When a Si substitutional on Ga neighboring a Si substitutional on Ga in indium gallium zinc oxide (InGaZnO4) (P2/m) (host with Ga and Zn in rows, net charge +2, approximately C2h but strictly Ci) is calculated with r²SCAN, the Si–O separation averaged over 4 neighbouring O atoms around the defect's other Si atom is 1.652 Å, the mean separation of one of the defect's two silicon atoms from 4 neighbouring oxygen atoms is 1.652 Å and the total spin magnetic moment is 0 Bohr magnetons.